Computed values

r2SCAN predicts that diplatinum silicide in I4/mmm, tetragonal ([100] tensile deformation with full transverse and shear relaxation) has a lateral strain normal to both the tensile axis and [010] at 1% elongation of -0.3 %, a lateral strain normal to both the tensile axis and [010] at 2.5% elongation of -0.5 %, a lateral strain normal to both the tensile axis and [010] at 5% elongation of -0.8 %, a lateral strain normal to both the tensile axis and [010] at 7.5% elongation of -1.1 %, a lateral strain normal to both the tensile axis and [010] at 8.8% elongation of -1.2 % and a lateral strain normal to both the tensile axis and [010] at 9.4% elongation of -1.2 %.